Simulation summary

## VRu2 intermetallic in Pnma
DFT (r2SCAN) results
bulk modulus: 285 GPa